First-principles data

Formula  Symmetry  System  Method  Remark  Calculated min. direct gap [eV]
WMoO6  P4mm  at 4.5 GPa  DFT (LDA)  doubtful: the gap is so narrow that the bands may be crossed or inverted  0.137